Calculated properties

baddeleyite (O2Zr), Ta substitutional on Zr neighboring a Si substitutional on Zr, charge +1, C1 symmetry, local vibrational mode: the 2nd highest of 2, mainly a stretch of O-Si
functional: DFT-r2SCAN
remark: its lab check passed, but had no case like this
harmonic wavenumber ν̃: 870 cm-1
harmonic wavenumber for ²⁸Si → ³⁰Si isotopic substitution at the Si atom of the defect: 862 cm-1
harmonic wavenumber after ¹⁶O → ¹⁸O isotopic substitution of one oxygen atom 1.65 Å from the defect's silicon: 841 cm-1

fully passivated Ge(100)-2×1 with one OH on each dimer atom along one side of the row and one H on each along the other, band of the antisymmetric Si-C stretch of CH3 bonded to Si (mixed with the rock of CH3 bonded to Si; one mode per cell) at the reacting site after the step O-H* + SiMe3(NMe2) → O-SiMe3* + HNMe2, 1.3 nm² cell
functional: DFT-PBEsol
remark: the product may have lower forms
band position (harmonic approximation): 668 cm-1

Q³ α-cristobalite SiO2(101) surface (4.9 SiOH nm⁻²), band of the C-C stretch of CH3 bonded to C (mixed with the rock of CH3 bonded to C; the higher in wavenumber of 2 such; one mode per cell) at the reacting site before the step O-Hf(NEtMe)(OH)2* + H2O → O-Hf(OH)3* + HNEtMe (earlier: Hf(NEtMe)4 binds at O-H and loses NEtMe as HNEtMe, then H2O replaces the grafted group's NEtMe with OH, releasing HNEtMe (twice)), 1.6 nm² cell
functional: r2SCAN+rVV10
remark: such values missed their lab check in r2SCAN+rVV10
band position (harmonic approximation): 1072 cm-1

(111) face of silicon with one OH grafted onto each outermost silicon atom, band of the Si-O stretch of OH bonded to Si (mixed with the motion of the slab's own bonds; the lower in wavenumber of 2 such; 7 modes per cell) at the reacting site before the step O-H* + HfCl4 → O-HfCl3* + HCl, 1.2 nm² cell
functional: DFT-PBEsol
remark: an idealized termination
harmonic vibrational frequency (intensity-weighted average): 783 cm-1

bare Ir(111), band of the Ir-H stretch of IrH bonded to 9 Ir (one mode per cell) at the reacting site before the step Br* + H* → HBr (earlier: HBr dissociates at a bond to H), 1.0 nm² cell
functional: rev-vdW-DF2
remark: such values missed their lab check in r2SCAN+rVV10
band position (harmonic approximation): 2126 cm-1

HfO2 (Pca21), Ti on Hf's site next to interstitial O, charge +2, at a 3-fold site of O, C1 symmetry, local vibrational mode: the highest of 2, mainly a stretch of O-O
functional: HSE06 at r2SCAN's lattice
remark: its lab check passed, but had no case like this
harmonic wavenumber ν̃: 996 cm-1

A-La2O3, H in an interstitial position neighboring a Hf substitutional on La, charge 0, at a 4-fold site of O, Cs symmetry, local vibrational mode: the 2nd highest of 5
functional: DFT-r2SCAN
harmonic wavenumber ν̃: 924 cm-1
ω_harm (70-site cell, 1 k-point): 943 cm-1
wavenumber ν̃ in the harmonic approximation for ²H on the defect's H site: 683 cm-1

β-Si3N4(10-10) surface terminated with 4.5 NH2 and 4.5 NH per nm², band of the symmetric C-H stretch of CH3 bonded to Si (3 modes per cell) at the reacting site after the step N-H* + SiMe3(NMe2) → N-SiMe3* + HNMe2, 1.3 nm² cell
functional: r2SCAN+rVV10
remark: such values missed their lab check in r2SCAN+rVV10; the product may have lower forms
harmonic vibrational frequency (intensity-weighted average): 3007 cm-1
0→1 transition wavenumber (Morse oscillator estimate): 2879 cm-1
harmonic vibrational frequency upon H-to-D isotopic substitution: 2161 cm-1

bare Mo(110), band of the antisymmetric deformation of CH3 bonded to Al and Mo (the lower in wavenumber of 2 such; one mode per cell) at the reacting site after the step AlHMe2 → AlMe2* + H*, 1.1 nm² cell
functional: r2SCAN+rVV10
remark: such values missed their lab check in r2SCAN+rVV10; the product may have lower forms
band position (harmonic approximation): 1322 cm-1
harmonic vibrational frequency upon H-to-D isotopic substitution: 955 cm-1

theta-Al2O3, H in an interstitial position neighboring a Hf substitutional on Al, charge -2, Cs symmetry, local vibrational mode: the highest of 3
functional: PBEsol at r2SCAN's lattice
ω_harm (100-site cell, 1 k-point): 1622 cm-1

pristine Ta(110), band of the symmetric Ta-C stretch of CH bonded to two C and two Ta (the lower in wavenumber of 2 such; 2 modes per cell) at the reacting site after the step RuCp2 → Ru(C5H5)* + C5H5*, 1.2 nm² cell
functional: r2SCAN+rVV10
remark: such values missed their lab check in r2SCAN+rVV10; the product may have lower forms
harmonic vibrational frequency (intensity-weighted average): 330 cm-1
harmonic vibrational frequency upon H-to-D isotopic substitution: 316 cm-1

AlN(10-10) passivated with one OH group on every outermost Al and one H atom on every outermost N, band of the bend of OH bonded to Al (mixed with the Al-O stretch of OH bonded to Al; 4 modes per cell) at the reacting site before the step O-H* + MoO2Cl2 → O-MoO2Cl* + HCl, 0.9 nm² cell
functional: r2SCAN+rVV10
harmonic vibrational frequency (intensity-weighted average): 831 cm-1
harmonic vibrational frequency upon H-to-D isotopic substitution: 614 cm-1

pristine Ag(111), band of the umbrella of CH3 bonded to N (mixed with the antisymmetric deformation of CH3 bonded to Si; 2 modes per cell) at the reacting site after the step SiMe3(NMe2) → SiMe3* + NMe2*, 1.2 nm² cell
functional: DFT-PBEsol
remark: such values missed their lab check in r2SCAN+rVV10; the product may have lower forms
harmonic vibrational frequency (intensity-weighted average): 1366 cm-1

pristine Ru(0001), band of the C-H stretch of CH3 bonded to N (the 7th highest in wavenumber of 7 such; one mode per cell) at the reacting site after the step Ta(NMe2)5 → Ta(NMe2)4* + NMe2*, 1.0 nm² cell
functional: r2SCAN+rVV10
remark: such values missed their lab check in r2SCAN+rVV10; the product may have lower forms
band position (harmonic approximation): 2722 cm-1
0→1 transition wavenumber (Morse oscillator estimate): 2586 cm-1
harmonic vibrational frequency upon H-to-D isotopic substitution: 1984 cm-1

GaN, Sc substitutional on Ga neighboring a S substitutional on N, charge +1, C3v symmetry, local vibrational mode: the 2nd highest of 2, mainly a stretch of Sc-S, in a phonon gap
functional: RPBE at r2SCAN's lattice
remark: its lab check passed, but had no case like this
harmonic wavenumber ν̃: 389 cm-1

rutile GeO2 (P4_2/mnm), H in an interstitial position neighboring an Al substitutional on Ge, charge 0, C1 symmetry, local vibrational mode: the 4th highest of 4, in a phonon gap
functional: DFT-r2SCAN
remark: its lab check passed, but had no case like this; may lie within the host's longitudinal optical band
harmonic wavenumber ν̃: 487 cm-1

4H-CSi (P6_3mc), Mg substitutional on Si, 4H polytype, charge 0, C3v symmetry, local vibrational mode: the highest of 3, mostly of atoms other than the defect's Mg, in a phonon gap
functional: PBEsol at r2SCAN's lattice
remark: its lab check passed, but had no case like this
ω_harm (96-site cell, 1 k-point): 671 cm-1

amorphous InGaZnO4 slab bearing 6.9 OH per square nanometer of surface, band of the bend of OH bonded to Ga and In (the 3rd highest in wavenumber of 3 such; 2 modes per cell) at the reacting site before the step O-H* + AlMe3 → O-AlMe2* + CH4, 1.2 nm² cell
functional: rev-vdW-DF2
remark: such values missed their lab check in r2SCAN+rVV10; one small patch, and a learned potential made the glass
harmonic vibrational frequency (intensity-weighted average): 797 cm-1

alpha-OSn, H in an interstitial position, charge +1, C1 but nearly Cs symmetry, local vibrational mode: the 2nd highest of 3, a bend or wag of H across its bond to O
functional: PBEsol at r2SCAN's lattice
remark: the structure may be metastable in r2SCAN
harmonic wavenumber ν̃: 983 cm-1

pristine Rh(111), band of the antisymmetric Rh-O stretch of O bonded to C and three Rh (mixed with the skeletal bend at Rh bonded to O and 9 Rh; 2 modes per cell) at the reacting site before the step OMe* → O* + CH3* (earlier: OMe is adsorbed alone), 1.0 nm² cell
functional: rev-vdW-DF2
remark: such values missed their lab check in r2SCAN+rVV10
harmonic vibrational frequency (intensity-weighted average): 321 cm-1

HfO4Zr (Pc), La substitutional on Hf neighboring a C substitutional on O, polar orthorhombic phase, Hf and Zr in alternate (001) planes, charge -1, at a 4-fold site of O, C1 symmetry, local vibrational mode: the only one, an asymmetric Zr-C-Hf stretch
functional: DFT-r2SCAN
remark: its lab check passed, but had no case like this
harmonic wavenumber ν̃: 862 cm-1
ω_harm (¹²C → ¹³C at the defect's C): 834 cm-1